Simulation summary

| Formula | Symmetry | System | Method | Remark | E_surf [J/m²] |
|---|---|---|---|---|---|
| tetragonal Ti₂CO₂ | I-4m2 | (100) facet, 6.5 Å film | DFT (LDA) | doubtful: it includes the strain energy of another functional's geometry | 0.18 |
| monoclinic ordered Ge₀.₅Si₀.₅P | Cm | (010) facet, 5.2 Å film | BLYP | doubtful: it includes the strain energy of another functional's geometry | 0.42 |
| trigonal Mo₃CrN₄ | P-3m1 | (10-10) facet, 7.4 Å film | PET-OMat-S (machine-learned potential) | - | 1.71 |
| monoclinic Pt₃Ge | C2/m | (010) facet, 3.9 Å film | DFT-PBE | - | 1.91 |
| cubic NaSi₂ | P4₁32 | (001) facet, 8.0 Å film | DFT-PBEsol | - | 0.57 |
| WC-type MoP | - | (11-20) facet, 6.5 Å film | DFT-PBE | - | 2.30 |
| tetragonal Fe₄Ni | I4/mmm | (001) facet, 21.3 Å film | DFT-PBEsol | doubtful: it includes the strain energy of another functional's geometry | 2.83 |
| orthorhombic Fe₅Ni | Cmmm | (010) facet, 5.9 Å film | DFT-PBE | doubtful: it includes the strain energy of another functional's geometry | 2.48 |
| trigonal Sc₂InN₃ | P-3m1 | (10-10) facet, 5.6 Å film | SCAN | doubtful: it includes the strain energy of another functional's geometry | 3.02 |
| orthorhombic Ga₂AlAs₂Sb | Pmn2₁ | (100) facet, 8.2 Å film | vdW-DF-C09 | doubtful: it includes the strain energy of another functional's geometry | 0.77 |
| rhombohedral Sr₂F₃Cl | R3m | (11-20) facet, 8.3 Å film | PET-MAD-S 1.6 (machine-learned potential) | - | 0.55 |
| monoclinic Te₈S | C2 | (100) facet, 11.0 Å film | DFT-PBE | doubtful: it includes the strain energy of another functional's geometry | 0.19 |